Calculated properties

Calculations on the zirconium molybdenum nitride ZrMo5N6 (space group C2/m) (-0.8% biaxial strain in the (001) plane) with r2SCAN yield a DOS near E_F (about ±0.4 eV) of 0.376 states/eV per atom, a total energy per atom referenced to zero strain of 2.750 meV/atom and an average of the two in-plane principal stresses (tension taken as positive) of -5.126 GPa. Calculations on ordered Si3.5Ge1.5C2 (space group Cm) (+3% uniaxial strain along [001], other dimensions held) with PBE yield a DOS near E_F (about ±0.4 eV) of 0.134 states/eV per atom, a total energy per atom referenced to zero strain of 7.616 meV/atom and a σ (uniaxial, tension positive) of 6.074 GPa.